Simulation summary

With r2SCAN ΔSCF, we obtain for an O atom (neighbours Ga at 1.85 Å (which has 4 O), Ga at 1.87 Å (4 O), In at 2.21 Å (5 O); 2.94 Å from the defect) at an O vacancy (charge 0; the missing O was bonded to 2 In and 1 Ga; nearest metals Ga at 1.8 Å, In at 1.8 Å, In at 2.7 Å, Ga at 2.9 Å and Zn at 3.3 Å) in amorphous InGaZnO4 of low density (5.53 g/cm³) (remark: not checked against measurements; a learned potential made the glass) a ΔEB(O 1s) with respect to the pristine-film O average of 0.16 eV.